Calculated properties

crystal & symmetry & functional & bulk resistivity times mean free path along the axis where the product is largest [×10⁻¹⁶ Ω m²] \\
\hline
Zr2TiNiPd3As4 & Pm, monoclinic & DFT-r2SCAN & 137 \\